Computed values

With rev-vdW-DF2, we obtain for the transition state for H penetration into the Al-terminated NiAl(100) surface (1.5 hydrogen atoms nm⁻², on the path linking the energetically preferred surface and subsurface (to 2.15 Å depth) positions) a H local-mode frequency, lower of two normal to the migration path, host frozen of 1025 1/cm and a larger of the two hydrogen normal-mode frequencies transverse to the reaction path with the host immobilized of 1441 1/cm.